Relaxed structures from a DFT study of interstitial Ta in Bi3SbTe6 (R-3m)

They can include metastable forms and reference structures, such as a clean host or a free molecule. Learned potentials proposed many of the starting structures, and made any amorphous part.

A periodic cell (Bi18Sb6TaTe36, net moment 1 μB), relaxed in HSE06:
61
Lattice="-4.3691 -2.5225 -10.4233 8.7383 5.045 -10.4233 0 -15.1351 0" pbc="T T T"
Sb 4.341 -7.569 -18.802
Bi 4.391 -0.012 -18.795
Te 4.345 -10.01 -17.111
Te 2.221 -6.319 -17.138
Te 4.369 -2.523 -17.095
Te 2.307 1.33 -16.932
Te 0.025 -12.803 -14.19
Te 4.457 -12.56 -14.202
Te 6.519 -8.764 -14.173
Te -0.007 -5.127 -14.202
Te 4.337 -5.091 -14.175
Te 2.033 -1.138 -14.198
Te 2.266 -8.799 -14.15
Te 6.62 -1.205 -14.149
Bi -2.256 -11.342 -12.479
Bi -0.012 -7.615 -12.46
Bi -2.136 -3.794 -12.495
Bi 2.157 -3.848 -12.481
Bi 6.507 -3.773 -12.459
Bi 6.623 3.825 -12.464
Bi 2.302 -11.322 -12.446
Sb 4.393 -7.574 -12.433
Bi 4.454 0.087 -12.449
Sb 0.099 0.055 -12.272
Te 4.375 -10.067 -10.485
Te -2.178 -6.288 -10.46
Te 2.197 -6.277 -10.479
Te 6.573 -6.309 -10.463
Te 6.573 1.258 -10.484
Te -2.196 -13.873 -10.365
Te 0.012 -10.161 -10.429
Te -4.334 -2.502 -10.436
Te -0.003 -2.535 -10.362
Te 4.318 -2.476 -10.43
Te 2.138 1.232 -10.424
Bi -0.059 -12.66 -8.393
Bi -2.194 -8.847 -8.415
Bi 2.195 -8.797 -8.427
Bi 6.554 -8.808 -8.373
Sb -0.013 -5.068 -8.378
Bi 4.349 -5.044 -8.415
Bi -2.179 -1.26 -8.38
Bi 2.119 -1.288 -8.389
Bi 6.577 -1.261 -8.424
Sb 4.288 -12.647 -8.201
Te -2.287 -11.369 -6.695
Te 4.369 -7.567 -6.673
Te 0.005 -7.533 -6.711
Te 2.12 -3.867 -6.692
Te -2.125 -3.846 -6.686
Te -0.017 -0.012 -6.61
Te 2.044 -11.258 -6.526
Te 4.378 -0.177 -6.511
Ta 4.371 2.523 -5.522
Te 2.285 1.317 -3.86
Te -0.071 -10.055 -3.782
Te 2.127 -6.309 -3.75
Te 0.037 -2.584 -3.746
Bi 0.014 -12.566 -2.076
Sb 0.004 -5.02 -2.008
Te 0.027 -7.569 -0.053

A periodic cell (Bi18Sb6TaTe36, charge -1), relaxed in HSE06:
61
Lattice="-4.3691 -2.5225 -10.4233 8.7383 5.045 -10.4233 0 -15.1351 0" pbc="T T T"
Sb 4.363 -7.592 -18.826
Bi 4.332 0.048 -18.74
Te 4.361 -10.008 -17.124
Te 2.218 -6.343 -17.126
Te 4.365 -2.512 -17.083
Te 2.374 1.37 -16.756
Te 0.045 -12.839 -14.262
Te 2.009 -1.111 -14.263
Te 6.514 -8.768 -14.15
Te -0.004 -5.146 -14.206
Te 2.26 -8.811 -14.132
Te 4.345 -5.136 -14.147
Te 6.607 -1.204 -14.132
Te 4.504 2.6 -14.148
Bi -2.237 -11.342 -12.509
Bi -2.115 -3.767 -12.521
Bi 2.166 -3.834 -12.509
Bi 2.301 -11.322 -12.445
Bi -0.043 -7.592 -12.421
Sb 4.393 -7.599 -12.413
Bi 6.511 -3.807 -12.421
Bi 4.451 0.086 -12.445
Bi 6.644 3.836 -12.419
Sb 0.091 0.052 -12.33
Te -2.185 -6.265 -10.477
Te 6.589 -6.327 -10.476
Te 2.2 -6.248 -10.501
Te 2.058 1.189 -10.474
Te -2.212 -13.86 -10.372
Te 0.007 -10.166 -10.42
Te 4.36 -10.122 -10.429
Te -0.002 -2.553 -10.373
Te -4.303 -2.484 -10.404
Te 4.306 -2.478 -10.42
Te 6.521 1.27 -10.429
Bi -0.044 -12.629 -8.37
Bi -2.197 -8.824 -8.411
Bi 2.183 -8.763 -8.417
Bi 4.367 -5.057 -8.41
Sb -0.024 -5.04 -8.403
Bi 2.148 -1.29 -8.371
Bi 6.608 -1.296 -8.417
Bi -2.149 -1.24 -8.389
Bi 6.577 -8.886 -8.317
Sb 4.142 2.39 -8.311
Te -2.293 -11.361 -6.701
Te 4.377 -7.575 -6.658
Te -0.015 -7.521 -6.704
Te 2.121 -3.873 -6.702
Te -2.117 -3.832 -6.701
Te 0.009 0.005 -6.584
Te 2.035 -11.185 -6.525
Te 4.437 -0.211 -6.523
Ta 4.367 2.523 -5.68
Te 2.295 1.324 -3.969
Te -0.089 -10.044 -3.782
Te 2.094 -6.283 -3.724
Te 0.032 -2.586 -3.728
Bi 0.049 -12.56 -2.096
Sb -0.015 -5.008 -1.99
Te 0.058 -7.583 -0.078

A periodic cell (Bi18Sb6TaTe36, charge -3), relaxed in HSE06:
61
Lattice="-4.3691 -2.5225 -10.4233 8.7383 5.045 -10.4233 0 -15.1351 0" pbc="T T T"
Sb 4.464 -7.584 -18.856
Bi 4.266 0.021 -18.78
Te 4.318 -10.015 -17.141
Te 2.201 -6.302 -17.055
Te 4.419 -2.529 -17.056
Te 2.191 -13.862 -16.888
Te 2.063 -1.182 -14.383
Te 0.026 -12.753 -14.343
Te 4.507 -12.528 -14.286
Te 2.267 -8.722 -14.18
Te 0.028 -5.138 -14.159
Te 4.35 -5.043 -14.161
Te 6.715 -1.255 -14.19
Te 6.536 -8.722 -14.144
Sb 0.051 0.024 -12.569
Bi 4.468 0.108 -12.573
Bi -2.221 -11.331 -12.471
Bi 2.324 -11.303 -12.516
Bi 6.612 -11.302 -12.464
Bi -2.105 -3.73 -12.507
Bi -0.011 -7.625 -12.395
Sb 4.421 -7.567 -12.423
Bi 2.174 -3.808 -12.44
Bi 6.494 -3.784 -12.374
Te 2.031 1.135 -10.869
Te 6.541 1.224 -10.58
Te -4.293 -10.09 -10.458
Te 4.346 -10.115 -10.549
Te -2.187 -6.262 -10.456
Te 2.211 -6.238 -10.454
Te -4.35 -17.64 -10.424
Te 0.08 -10.217 -10.401
Te 6.573 -6.322 -10.449
Te 4.288 -2.403 -10.355
Te -2.171 -13.831 -10.305
Te 0.014 -2.533 -10.297
Bi -2.197 -16.369 -8.413
Bi -2.123 -8.855 -8.371
Bi 2.204 -8.705 -8.408
Sb -0.02 -4.994 -8.427
Bi 4.394 -4.998 -8.371
Bi 6.681 -1.333 -8.386
Bi 6.528 -8.908 -8.346
Bi 2.146 -1.148 -8.321
Bi 0.421 -12.698 -8.185
Sb 3.556 1.999 -8.09
Te -2.241 -11.395 -6.723
Te 0.029 -7.536 -6.659
Te -2.174 -3.857 -6.72
Te 2.104 -3.83 -6.702
Te 4.384 -7.533 -6.624
Te -0.099 -15.178 -6.511
Te 4.495 -0.234 -6.429
Te 2.059 -10.988 -6.271
Ta 4.215 -12.665 -5.479
Te 2.097 -13.903 -4.103
Te 2.2 -6.316 -3.767
Te -0.113 -10.009 -3.7
Te 0.074 -2.583 -3.729
Bi 0.116 -12.546 -2.013
Sb 0.006 -4.992 -1.989

A periodic cell (Bi18Sb6TaTe36, charge -2, net moment 1 μB), relaxed in HSE06:
61
Lattice="-4.3691 -2.5225 -10.4233 8.7383 5.045 -10.4233 0 -15.1351 0" pbc="T T T"
Sb 4.369 -7.589 -18.834
Bi 4.294 0.072 -18.712
Te 4.342 -9.988 -17.119
Te 2.206 -6.332 -17.096
Te 4.35 -2.52 -17.064
Te 2.329 -13.738 -16.729
Te 0.044 -12.844 -14.258
Te 2.002 -1.105 -14.287
Te -0.002 -5.131 -14.226
Te 4.342 -5.118 -14.158
Te 4.513 2.604 -14.168
Te 2.271 -8.8 -14.133
Te 6.529 -8.757 -14.142
Te 6.608 -1.22 -14.145
Bi -2.232 -11.331 -12.531
Bi -0.05 -7.601 -12.455
Bi -2.135 -3.752 -12.544
Bi 2.142 -3.829 -12.487
Bi 4.446 0.079 -12.474
Bi 2.309 -11.312 -12.43
Sb 4.401 -7.574 -12.424
Bi 6.513 -3.816 -12.414
Bi 6.641 3.831 -12.424
Sb 0.096 -15.07 -12.342
Te 2.056 -13.945 -10.477
Te -4.298 -10.094 -10.502
Te -2.197 -6.254 -10.474
Te 6.592 -6.324 -10.456
Te 2.192 -6.247 -10.489
Te 6.617 1.21 -10.521
Te -4.309 -17.611 -10.405
Te 0.019 -10.16 -10.431
Te 4.365 -10.144 -10.443
Te 4.29 -2.473 -10.405
Te -2.201 -13.844 -10.339
Te -0.02 -2.57 -10.34
Bi -2.171 -16.363 -8.392
Bi -2.19 -8.801 -8.402
Bi 2.18 -8.755 -8.401
Bi 4.37 -5.072 -8.394
Sb -0.04 -5.049 -8.399
Bi 2.104 -1.321 -8.381
Bi 6.645 -1.34 -8.439
Bi 0.002 -12.589 -8.305
Bi 6.57 -8.89 -8.319
Sb 4.242 2.212 -8.31
Te -2.289 -11.34 -6.694
Te -0.016 -7.531 -6.672
Te 2.108 -3.88 -6.672
Te -2.136 -3.844 -6.683
Te -0.009 -15.122 -6.581
Te 4.37 -7.581 -6.625
Te 4.421 -0.176 -6.584
Te 2.028 -11.13 -6.429
Ta 4.314 -12.589 -5.653
Te 2.256 1.294 -4.034
Te -0.105 -10.026 -3.78
Te 2.185 -6.328 -3.818
Te 0.038 -2.582 -3.754
Bi 0.08 -12.561 -2.082
Sb -0.009 -5 -2.006

A periodic cell (Bi18Sb6TaTe36, charge +3, net moment 2 μB), relaxed in HSE06 with forces of up to 0.11 eV/Å left:
61
Lattice="-4.3691 -2.5225 -10.4233 8.7383 5.045 -10.4233 0 -15.1351 0" pbc="T T T"
Sb 4.331 -7.545 -18.776
Bi 4.459 -0.056 -18.816
Te 4.353 -9.991 -17.087
Te 2.231 -6.32 -17.131
Te 4.386 -2.531 -17.097
Te 2.302 1.327 -17.004
Te 2.258 -8.81 -14.163
Te 6.524 -8.783 -14.178
Te 0.003 -5.096 -14.201
Te 6.607 -1.207 -14.164
Te 4.431 2.558 -14.244
Te 0.023 -12.806 -14.145
Te 4.343 -5.132 -14.134
Te 2.03 -1.144 -14.145
Bi -2.267 -11.359 -12.452
Bi 2.302 -11.328 -12.476
Bi 0.031 -7.61 -12.454
Sb 4.383 -7.542 -12.483
Bi 2.136 -3.851 -12.451
Bi -2.149 -3.842 -12.477
Bi 6.534 -3.736 -12.454
Bi 4.449 0.09 -12.476
Bi 6.622 3.823 -12.487
Sb 0.008 0.005 -12.261
Te -2.179 -6.293 -10.451
Te 2.196 -6.301 -10.457
Te 6.567 -6.308 -10.451
Te -2.188 -13.877 -10.378
Te 4.37 -10.159 -10.382
Te 0.016 -10.135 -10.429
Te -4.345 -2.508 -10.435
Te -0.005 -2.524 -10.378
Te 4.338 -2.486 -10.426
Te 2.156 1.245 -10.394
Te 6.496 1.296 -10.381
Sb 4.262 2.46 -8.542
Bi -0.11 -12.706 -8.398
Bi -2.177 -8.865 -8.394
Bi 2.217 -8.81 -8.412
Bi 6.549 -8.723 -8.392
Sb 0 -5.089 -8.353
Bi 4.342 -5.019 -8.394
Bi 2.048 -1.309 -8.396
Bi 6.587 -1.243 -8.414
Bi -2.214 -1.277 -8.334
Te -2.267 -11.383 -6.686
Te 0.01 -7.52 -6.708
Te 4.37 -7.546 -6.672
Te -2.108 -3.845 -6.665
Te 2.117 -3.839 -6.686
Te 2.139 -11.345 -6.592
Te -0.038 -0.021 -6.589
Te 4.355 -0.042 -6.592
Ta 4.471 2.581 -5.553
Te 2.361 -13.769 -3.78
Te -0.041 -10.063 -3.78
Te 0.025 -2.571 -3.755
Te 2.095 -6.286 -3.711
Bi -0.034 -12.552 -2.053
Sb 0.028 -5.046 -2.061
Te 0.01 -7.56 -0.034

A periodic cell (Bi18Sb6TaTe36, charge +1, net moment 4 μB), relaxed in HSE06:
61
Lattice="-4.3691 -2.5225 -10.4233 8.7383 5.045 -10.4233 0 -15.1351 0" pbc="T T T"
Sb 4.347 -7.574 -18.788
Bi 4.392 -0.066 -18.834
Te 4.345 -10.014 -17.109
Te 2.234 -6.312 -17.129
Te 4.402 -2.534 -17.073
Te 2.211 1.277 -17.073
Te 0.027 -12.787 -14.17
Te 2.264 -8.812 -14.163
Te 6.514 -8.767 -14.164
Te 0.004 -5.096 -14.212
Te 4.346 -5.094 -14.151
Te 2.049 -1.15 -14.172
Te 6.608 -1.201 -14.162
Te 4.424 2.555 -14.221
Bi -2.246 -11.34 -12.465
Bi 2.277 -11.341 -12.469
Bi 0.028 -7.615 -12.475
Bi -2.132 -3.849 -12.455
Bi 2.163 -3.842 -12.467
Bi 6.528 -3.736 -12.477
Bi 4.424 0.075 -12.469
Bi 6.604 3.812 -12.478
Sb 4.387 -7.574 -12.44
Sb 0.026 0.014 -12.281
Te 4.373 -10.082 -10.456
Te 6.561 1.261 -10.456
Te -2.197 -13.869 -10.375
Te 0.024 -10.132 -10.422
Te -2.177 -6.304 -10.437
Te 2.196 -6.294 -10.445
Te 6.559 -6.3 -10.438
Te -4.352 -2.512 -10.427
Te -0.002 -2.537 -10.375
Te 4.345 -2.481 -10.423
Te 2.179 1.258 -10.389
Bi -0.076 -12.689 -8.389
Sb 4.317 -12.639 -8.45
Bi -2.177 -8.872 -8.382
Bi 2.212 -8.752 -8.427
Bi 6.508 -8.774 -8.41
Sb -0.017 -5.06 -8.365
Bi 4.336 -5.017 -8.383
Bi -2.206 -1.274 -8.358
Bi 2.08 -1.289 -8.389
Bi 6.632 -1.272 -8.427
Te -2.257 -11.386 -6.676
Te 2.173 -11.355 -6.651
Te 0.018 -7.52 -6.704
Te 4.374 -7.532 -6.65
Te -2.13 -3.844 -6.684
Te 2.119 -3.829 -6.675
Te -0.031 -0.018 -6.604
Te 4.361 -0.01 -6.649
Ta 4.36 2.516 -5.403
Te -0.04 -10.064 -3.789
Te 2.303 -13.804 -3.728
Te 2.13 -6.299 -3.727
Te 0.035 -2.588 -3.738
Bi -0.031 -12.535 -2.032
Sb 0.002 -5.028 -2.017
Te 0.015 -7.564 -0.02

A periodic cell (Bi18Sb6TaTe36, charge +1, net moment 2 μB), relaxed in HSE06:
61
Lattice="-4.3691 -2.5225 -10.4233 8.7383 5.045 -10.4233 0 -15.1351 0" pbc="T T T"
Sb 4.343 -7.565 -18.807
Bi 4.396 -0.028 -18.804
Te 4.357 -10.006 -17.124
Te 2.236 -6.322 -17.146
Te 4.375 -2.524 -17.08
Te 2.324 1.342 -16.948
Te 0.024 -12.792 -14.16
Te 6.512 -8.768 -14.17
Te -0.004 -5.115 -14.207
Te 4.342 -5.086 -14.179
Te 2.042 -1.151 -14.16
Te 4.45 2.569 -14.199
Te 2.27 -8.812 -14.146
Te 6.612 -1.195 -14.146
Bi -2.249 -11.342 -12.497
Bi 0.004 -7.625 -12.466
Bi -2.14 -3.828 -12.482
Bi 2.161 -3.843 -12.499
Bi 6.506 -3.751 -12.467
Bi 6.625 3.825 -12.467
Bi 2.308 -11.33 -12.44
Sb 4.39 -7.578 -12.426
Bi 4.451 0.097 -12.438
Sb 0.059 0.033 -12.266
Te 4.376 -10.058 -10.485
Te -2.187 -6.288 -10.454
Te 2.197 -6.293 -10.462
Te 6.568 -6.317 -10.454
Te 6.583 1.253 -10.483
Te -2.192 -13.869 -10.386
Te 0.01 -10.139 -10.424
Te -4.338 -2.505 -10.426
Te 0.001 -2.531 -10.386
Te 4.332 -2.489 -10.425
Te 2.138 1.234 -10.427
Bi -0.071 -12.683 -8.401
Bi -2.195 -8.857 -8.41
Bi 2.207 -8.793 -8.413
Bi 6.543 -8.79 -8.381
Sb -0.011 -5.069 -8.384
Bi 4.34 -5.039 -8.41
Bi -2.184 -1.261 -8.391
Bi 2.09 -1.286 -8.399
Bi 6.593 -1.258 -8.411
Sb 4.278 -12.66 -8.218
Te -2.274 -11.384 -6.702
Te 4.37 -7.561 -6.657
Te 0.012 -7.515 -6.723
Te -2.117 -3.836 -6.7
Te 2.112 -3.845 -6.702
Te 2.056 -11.284 -6.564
Te 4.362 -0.149 -6.558
Te -0.02 -0.012 -6.608
Ta 4.376 2.525 -5.499
Te -0.062 -10.058 -3.784
Te 2.134 -6.309 -3.754
Te 2.291 1.322 -3.813
Te 0.032 -2.589 -3.746
Bi -0.016 -12.552 -2.06
Sb 0.002 -5.021 -2.003
Te 0.017 -7.563 -0.039

A periodic cell (Bi18Sb6TaTe36, charge -1, net moment 2 μB), relaxed in HSE06:
61
Lattice="-4.3691 -2.5225 -10.4233 8.7383 5.045 -10.4233 0 -15.1351 0" pbc="T T T"
Sb 4.35 -7.588 -18.821
Bi 4.343 0.023 -18.731
Te 4.345 -9.997 -17.105
Te 2.227 -6.322 -17.139
Te 4.362 -2.529 -17.081
Te 2.341 1.351 -16.788
Te 0.019 -12.777 -14.224
Te 4.5 -12.535 -14.202
Te 6.528 -8.771 -14.159
Te -0.009 -5.133 -14.211
Te 4.337 -5.082 -14.193
Te 2.053 -1.158 -14.233
Te 2.26 -8.792 -14.148
Te 6.623 -1.214 -14.148
Bi -2.264 -11.347 -12.476
Bi 2.306 -11.313 -12.46
Bi -0.036 -7.605 -12.451
Bi 2.149 -3.854 -12.477
Bi -2.131 -3.75 -12.521
Bi 6.502 -3.798 -12.451
Bi 4.462 0.086 -12.464
Bi 6.63 -11.305 -12.429
Sb 4.398 -7.582 -12.425
Sb 0.125 0.07 -12.329
Te 4.366 -10.083 -10.473
Te -2.19 -6.268 -10.455
Te 2.199 -6.278 -10.482
Te 6.584 -6.329 -10.458
Te 2.08 1.199 -10.489
Te 6.557 1.258 -10.474
Te -2.179 -13.87 -10.353
Te 0.014 -10.17 -10.434
Te -4.314 -2.49 -10.42
Te 4.311 -2.469 -10.435
Te 0.007 -2.524 -10.349
Bi -0.039 -12.645 -8.358
Bi -2.192 -8.822 -8.42
Bi 2.187 -8.784 -8.434
Sb -0.027 -5.054 -8.396
Bi 4.37 -5.056 -8.42
Bi -2.175 -1.256 -8.398
Bi 2.139 -1.281 -8.356
Bi 6.586 -1.275 -8.432
Bi 6.561 -8.864 -8.311
Sb 4.147 -12.737 -8.249
Te -2.282 -11.364 -6.693
Te 4.362 -7.571 -6.659
Te 0.005 -7.527 -6.708
Te -2.115 -3.852 -6.68
Te 2.125 -3.866 -6.689
Te -0.015 -0.011 -6.595
Te 2.066 -11.215 -6.491
Te 4.424 -0.178 -6.479
Ta 4.381 2.53 -5.545
Te 2.21 1.273 -4.013
Te -0.077 -10.053 -3.792
Te 2.136 -6.315 -3.768
Te 0.035 -2.572 -3.734
Bi 0.055 -12.583 -2.101
Sb 0 -5.01 -2.001
Te 0.029 -7.566 -0.057

A periodic cell (Bi18Sb6TaTe36, charge -1), relaxed in HSE06:
61
Lattice="-4.3691 -2.5225 -10.4233 8.7383 5.045 -10.4233 0 -15.1351 0" pbc="T T T"
Sb 4.359 -7.594 -18.831
Bi 4.326 0.049 -18.731
Te 4.359 -10.007 -17.127
Te 2.219 -6.336 -17.135
Te 4.374 -2.511 -17.084
Te 2.376 1.37 -16.746
Te 0.04 -12.837 -14.255
Te 2.013 -1.114 -14.256
Te 6.511 -8.765 -14.152
Te -0.003 -5.148 -14.198
Te 4.511 2.605 -14.159
Te 2.261 -8.806 -14.128
Te 4.347 -5.138 -14.14
Te 6.613 -1.206 -14.129
Bi -2.237 -11.339 -12.506
Bi -2.117 -3.759 -12.53
Bi 2.17 -3.835 -12.508
Bi 2.311 -11.323 -12.449
Bi -0.053 -7.593 -12.416
Sb 4.392 -7.608 -12.402
Bi 6.506 -3.816 -12.418
Bi 4.459 0.096 -12.448
Bi 6.643 3.835 -12.422
Sb 0.103 0.058 -12.328
Te -2.189 -6.265 -10.468
Te 6.588 -6.33 -10.469
Te 2.204 -6.244 -10.499
Te 2.051 1.184 -10.496
Te -2.213 -13.857 -10.369
Te 0.015 -10.17 -10.418
Te 4.363 -10.126 -10.44
Te 0.002 -2.555 -10.369
Te -4.302 -2.485 -10.406
Te 4.309 -2.469 -10.419
Te 6.516 1.277 -10.439
Bi -0.056 -12.627 -8.367
Bi -2.191 -8.82 -8.428
Bi 2.189 -8.756 -8.42
Bi 4.374 -5.054 -8.428
Sb -0.028 -5.039 -8.407
Bi 2.149 -1.3 -8.362
Bi 6.618 -1.291 -8.419
Bi -2.146 -1.24 -8.399
Sb 4.094 -12.759 -8.283
Bi 6.575 -8.891 -8.307
Te -2.297 -11.36 -6.709
Te 4.38 -7.569 -6.662
Te -0.009 -7.522 -6.711
Te 2.123 -3.876 -6.709
Te -2.118 -3.834 -6.704
Te 0.001 0 -6.584
Te 2.036 -11.173 -6.533
Te 4.451 -0.22 -6.524
Ta 4.366 2.517 -5.666
Te 2.283 1.319 -3.976
Te -0.088 -10.043 -3.775
Te 2.091 -6.278 -3.715
Te 0.036 -2.59 -3.728
Bi 0.053 -12.567 -2.108
Sb -0.024 -5.005 -1.978
Te 0.063 -7.582 -0.075

A periodic cell (Bi18Sb6TaTe36, net moment 3 μB), relaxed in HSE06:
61
Lattice="-4.3691 -2.5225 -10.4233 8.7383 5.045 -10.4233 0 -15.1351 0" pbc="T T T"
Sb 4.342 -7.58 -18.822
Bi 4.354 0.008 -18.738
Te 4.355 -9.995 -17.114
Te 2.237 -6.323 -17.149
Te 4.364 -2.529 -17.069
Te 2.388 1.376 -16.792
Te 0.015 -12.774 -14.19
Te 6.519 -8.777 -14.161
Te -0.008 -5.119 -14.225
Te 4.344 -5.071 -14.198
Te 2.052 -1.166 -14.179
Te 4.503 2.601 -14.194
Te 2.262 -8.802 -14.141
Te 6.619 -1.205 -14.141
Bi -2.254 -11.349 -12.502
Bi 2.312 -11.318 -12.459
Bi -0.023 -7.61 -12.458
Bi -2.133 -3.771 -12.518
Bi 2.155 -3.847 -12.508
Bi 6.503 -3.783 -12.463
Bi 4.467 0.096 -12.453
Sb 4.4 -7.591 -12.413
Bi 6.641 3.835 -12.435
Sb 0.095 0.055 -12.29
Te 4.373 -10.07 -10.474
Te 2.198 -6.298 -10.463
Te 6.579 -6.337 -10.45
Te 2.081 1.2 -10.486
Te 6.559 1.264 -10.464
Te -2.18 -13.868 -10.377
Te 0.01 -10.147 -10.433
Te -2.197 -6.269 -10.447
Te -4.321 -2.495 -10.413
Te 0.011 -2.519 -10.377
Te 4.328 -2.486 -10.436
Bi -0.066 -12.67 -8.363
Bi -2.197 -8.827 -8.426
Bi 2.198 -8.785 -8.429
Sb -0.023 -5.06 -8.4
Bi 4.367 -5.055 -8.425
Bi -2.187 -1.265 -8.401
Bi 2.113 -1.285 -8.354
Bi 6.591 -1.266 -8.423
Sb 4.141 -12.721 -8.265
Bi 6.553 -8.848 -8.315
Te -2.276 -11.375 -6.698
Te 0.01 -7.513 -6.727
Te 2.122 -3.852 -6.699
Te -2.107 -3.844 -6.691
Te 4.361 -7.567 -6.648
Te -0.025 -0.016 -6.588
Te 2.073 -11.254 -6.532
Te 4.402 -0.162 -6.507
Ta 4.406 2.533 -5.534
Te 2.196 1.266 -3.981
Te -0.063 -10.063 -3.803
Te 2.137 -6.308 -3.762
Te 0.029 -2.577 -3.734
Bi 0.034 -12.577 -2.1
Sb -0.002 -5.008 -1.991
Te 0.013 -7.561 -0.04

A periodic cell (Bi18Sb6TaTe36, net moment 1 μB), relaxed in HSE06 with forces of up to 0.11 eV/Å left:
61
Lattice="-4.3691 -2.5225 -10.4233 8.7383 5.045 -10.4233 0 -15.1351 0" pbc="T T T"
Sb 4.36 -7.593 -18.843
Bi 4.339 0.034 -18.735
Te 2.257 -6.344 -17.163
Te 4.383 -10.014 -17.132
Te 4.374 -2.512 -17.065
Te 2.411 1.374 -16.767
Te 2.033 -1.109 -14.254
Te 0.006 -12.806 -14.213
Te 6.51 -8.785 -14.159
Te -0.011 -5.179 -14.18
Te 4.511 -12.518 -14.133
Te 2.251 -8.818 -14.113
Te 4.359 -5.144 -14.137
Te 6.611 -1.204 -14.125
Bi -2.246 -11.341 -12.502
Bi -2.104 -3.783 -12.509
Bi 2.183 -3.835 -12.547
Bi 2.313 -11.329 -12.419
Bi 6.65 -11.292 -12.394
Bi -0.04 -7.602 -12.398
Sb 4.385 -7.62 -12.407
Bi 6.513 -3.798 -12.401
Sb 0.065 0.021 -12.356
Bi 4.476 0.108 -12.43
Te -2.2 -6.265 -10.457
Te 6.596 -6.334 -10.483
Te 2.207 -6.242 -10.498
Te 2.027 1.143 -10.549
Te -2.201 -13.88 -10.408
Te -0.002 -10.168 -10.39
Te 4.347 -10.108 -10.41
Te -4.299 -2.485 -10.387
Te 0.028 -2.541 -10.394
Te 4.339 -2.486 -10.434
Te 6.494 1.288 -10.42
Bi -0.101 -12.684 -8.426
Bi -2.19 -8.818 -8.425
Bi 2.194 -8.683 -8.413
Sb -0.016 -5.013 -8.423
Bi 4.396 -5.048 -8.44
Bi -2.129 -1.254 -8.406
Bi 6.577 -1.242 -8.373
Sb 3.968 -12.626 -8.302
Bi 6.583 -8.888 -8.304
Bi 2.179 -1.274 -8.321
Te -2.274 -11.391 -6.728
Te 2.072 -11.234 -6.655
Te 4.387 -7.551 -6.652
Te -0.014 -7.484 -6.715
Te 2.136 -3.861 -6.724
Te -2.104 -3.826 -6.712
Te 0.014 -0.017 -6.577
Te 4.434 -0.267 -6.417
Ta 4.402 2.497 -5.652
Te 2.234 1.272 -4.004
Te -0.064 -10.045 -3.789
Te 2.089 -6.269 -3.713
Te 0.02 -2.576 -3.705
Bi 0.029 -12.565 -2.143
Sb -0.028 -5.012 -1.988
Te 0.029 -7.567 -0.046

A periodic cell (Bi18Sb6TaTe36, charge +2, net moment 3 μB), relaxed in HSE06:
61
Lattice="-4.3691 -2.5225 -10.4233 8.7383 5.045 -10.4233 0 -15.1351 0" pbc="T T T"
Sb 4.331 -7.555 -18.781
Bi 4.422 -0.043 -18.816
Te 4.348 -10.005 -17.094
Te 2.223 -6.317 -17.124
Te 4.385 -2.528 -17.08
Te 2.257 1.302 -17.042
Te 2.262 -8.808 -14.167
Te 6.518 -8.769 -14.183
Te -0.005 -5.095 -14.215
Te 4.341 -5.1 -14.164
Te 6.61 -1.205 -14.167
Te 4.432 2.559 -14.223
Te 0.037 -12.803 -14.132
Te 2.039 -1.133 -14.131
Bi -2.244 -11.369 -12.482
Bi 2.309 -11.319 -12.451
Bi 0.026 -7.61 -12.466
Sb 4.381 -7.539 -12.477
Bi -2.149 -3.86 -12.463
Bi 2.138 -3.826 -12.482
Bi 6.531 -3.74 -12.466
Bi 4.46 0.093 -12.451
Bi 6.616 3.819 -12.49
Sb 0.011 0.007 -12.26
Te -2.182 -6.306 -10.452
Te 2.193 -6.296 -10.458
Te 6.556 -6.303 -10.453
Te -2.203 -13.87 -10.371
Te 0.012 -10.131 -10.43
Te 4.374 -10.105 -10.445
Te -4.346 -2.509 -10.427
Te -0.007 -2.54 -10.371
Te 4.34 -2.492 -10.428
Te 2.196 1.268 -10.361
Te 6.542 1.274 -10.444
Sb 4.327 2.498 -8.457
Bi -0.089 -12.697 -8.396
Bi -2.186 -8.869 -8.39
Bi 2.215 -8.789 -8.412
Bi 6.542 -8.761 -8.391
Sb -0.008 -5.083 -8.359
Bi 4.334 -5.027 -8.391
Bi 2.067 -1.296 -8.395
Bi 6.604 -1.254 -8.413
Bi -2.206 -1.273 -8.349
Te -2.273 -11.386 -6.683
Te 0.008 -7.528 -6.701
Te 4.372 -7.549 -6.655
Te -2.121 -3.845 -6.673
Te 2.11 -3.843 -6.683
Te 2.135 -11.334 -6.636
Te 4.361 -0.051 -6.637
Te -0.031 -0.017 -6.595
Ta 4.383 2.53 -5.464
Te -0.044 -10.071 -3.792
Te 0.036 -2.584 -3.759
Te 2.122 -6.301 -3.741
Te 2.34 1.352 -3.721
Sb 0.03 -5.049 -2.053
Bi -0.048 -12.544 -2.04
Te 0.013 -7.565 -0.034
